Within DFT-PBEsol, InAlO₃ (101̄0) (space group P6₃/mmc, No. 194) (slab thickness = 5.6 Å) is found to have an electron affinity of 4.50 eV. Within DFT-PBEsol, Ta₂ReRu (110) (space group Fm3̄m, No. 225) (slab thickness = 6.8 Å) is found to have a DOS near E_F (about ±0.2 eV) of 0.811 states/eV per atom. Within HSE06@PBE, the (11-20) surface of SrBiSbO6 (space group P312) (8.2 Å film) is found to have a theoretical minimum vertical band gap of 2.595 eV. A neutral helium interstitial (Heᵢ) in Sc₄Ir₇Si₆ (space group Im3̄m, No. 229) (34-atom supercell) was studied in DFT-r2SCAN, where its maximum atomic displacement in the host lattice equals 0.629 Å.